First-principles data

With r²SCAN, we obtain for Pr3Rh2Ge3 (Cmcm, No. 63) (spin-paired calculation) a volume per atom of 22 Å³ per atom.